First-principles data

PET-MAD-S 1.6+D3(BJ) (machine-learned potential) gives Ca4TeSe3 (space group R-3m, no. 166) (remark: without LO-TO splitting) a highest zone-center phonon frequency of 269 cm-1.
PET-MAD-S 1.6 (machine-learned potential) gives Ca2AsF (space group Pmmn) (remark: without LO-TO splitting) a highest zone-center phonon frequency of 336 cm-1.
r2SCAN gives Ga3BP3Sb (space group Amm2, no. 38) (remark: without LO-TO splitting) a highest zone-center phonon frequency of 606 cm-1.
r2SCAN predicts that AuAgZn8 (space group P2/m, no. 10) (constrained to the Ni8AgAu lattice) (remark: without LO-TO splitting) has a highest zone-center phonon frequency of 314 cm-1.
SevenNet-l3i5 (machine-learned potential) predicts that Y6PO12 (space group R-3) (remark: without LO-TO splitting) has a highest zone-center phonon frequency of 653 cm-1.
PBEsol gives BaSrTe2 (space group P4/mmm) (remark: without LO-TO splitting) a highest zone-center phonon frequency of 120 cm-1.
PBEsol gives CdMg2O3 (space group P-3m1, no. 164) ((10-10)-plane biaxial strain: +0.8%) (remark: without LO-TO splitting) a highest zone-center phonon frequency of 572 cm-1.
PBEsol gives AlIrPt2Co2 (space group P4mm, no. 99) (remark: without LO-TO splitting) a highest zone-center phonon frequency of 339 cm-1.